DFT results

Q: What does PBEsol on r2SCAN+rVV10 geometries give for rutile-structured TiO<sub>2</sub> with 2 gallium substituted for titanium and 1 missing oxygen atom per 8 formula units (lowest-energy arrangement considered, 0% biaxial epitaxial strain, (110) film, space group Cm, No. 8, ideal rutile axes ordered a ≤ b) (remark: not checked against measurements; for one orientation of the dopants)?
A: The average gallium Born charge along a is 3.22 e, the bb component of the Born effective charge tensor averaged over Ga sites is 3.22 e, the mean Born effective charge Z*<sub>cc</sub> of Ga is 3.99 e, the average titanium Born charge along a is 5.80 e, the bb component of the Born effective charge tensor averaged over Ti sites is 5.80 e and the mean Born effective charge Z*<sub>cc</sub> of Ti is 6.64 e.